KRb3Ni2O4 (space group Amm2, orthorhombic) (+2.4% biaxial strain in the (001) plane, other dimensions held) was studied in PBE, where its magnetization M equals 0.4 Bohr magnetons per atom. Pb2CuTeO6 (space group I4/m, tetragonal) (-1% biaxial strain in the (001) plane) was studied in r²SCAN+rVV10, where its magnetization M equals 0.1 Bohr magnetons per atom. CaFeOS (space group Cmc2_1, orthorhombic) was studied in PBE, where its magnetization M equals 0.0 Bohr magnetons per atom. W3ReFe8 (space group P3m1) was studied in r2SCAN, where its magnetization M equals 1.6 Bohr magnetons per atom. Ba2RuNbO6 (space group P4/mmm, tetragonal) (at 7.5 GPa) was studied in PBEsol+U, where its magnetization M equals 0.1 Bohr magnetons per atom. LuLaFe4 (space group F-43m, cubic) was studied in PBEsol, where its magnetization M equals 1.2 Bohr magnetons per atom. InCrV2O8 (space group C2/m) (-2% biaxial strain in the (001) plane) was studied in PBE, where its magnetization M equals 0.2 Bohr magnetons per atom. Within BLYP, KYCrO3 (space group Imm2, orthorhombic) (remark: not the ground state) is found to have a magnetization M of 0.5 Bohr magnetons per atom. Within PW91, ordered CoGe0.4Si0.6 (space group P4/mmm, tetragonal) is found to have a magnetization M of 0.3 Bohr magnetons per atom. Within rSCAN, ZrMo3Fe3Sn6 (space group Cmm2) is found to have a magnetization M of 0.6 Bohr magnetons per atom. Within RPBE, Cu7MnAs4 (space group P-42m, tetragonal) (at 1 GPa) is found to have a magnetization M of 0.2 Bohr magnetons per atom. FeCoPt (space group P3m1, trigonal) was studied in PBE, where its magnetization M equals 1.5 Bohr magnetons per atom.